1. HfZr2CN2 (Imm2): DFT-LDA density of states within about 0.2 eV of the Fermi energy 0.283 states/eV per atom
2. TiNiSi (P4/nmm), (001) surface, 12.4 Å film: GGA-PBE density of states within about 0.2 eV of the Fermi energy 0.557 states/eV per atom
3. MnP-type PtGe (Pnma), (001) surface, 6.1 Å film: DFT-LDA density of states within about 0.2 eV of the Fermi energy 0.435 states/eV per atom
4. tetragonal SnP (100) surface, film 9.7 angstroms in thickness: PW91 (remark: doubtful) density of states within about 0.2 eV of the Fermi energy 0.615 states/eV per atom
5. Cu3Ni2 (001) surface (C2/m, #12), film 3.9 angstroms in thickness: r²SCAN density of states within about 0.2 eV of the Fermi energy 1.723 states/eV per atom
6. Al6Co (100) surface (C2/m, #12), film 4.3 angstroms in thickness: r²SCAN density of states within about 0.2 eV of the Fermi energy 0.597 states/eV per atom
7. CoMnN2 (R3m), (11-20) surface, 7.4 Å film: GGA-PBEsol (remark: doubtful) density of states within about 0.2 eV of the Fermi energy 0.568 states/eV per atom
8. bcc Fe (001) surface (Im-3m, #229), film 4.3 angstroms in thickness: GGA-PBEsol density of states within about 0.2 eV of the Fermi energy 1.220 states/eV per atom, spin polarization near E_F -72.02 %, largest local spin magnetic moment μ_spin 3.096 μ_B